Calculated properties

## hydroxylated anatase TiO2 (001) facet with 4.7 singly coordinated OH groups per nm², surface Ti atom (bonded to 5 O, and to Cl of the adsorbate; 1.6 Å below the adsorbate-free surface's top heavy atom; one of 2 alike) beside intact adsorbed SiCl4, coverage 0.78 × 10¹⁴ cm⁻²
r2SCAN+rVV10 results
remark: the real surface's full reconstruction is left out
Ti-O bond length (min): 1.77 angstrom
longest Ti–O bond length: 2.14 angstrom
substrate–adsorbate bond distance d(Ti–Cl): 2.48 angstrom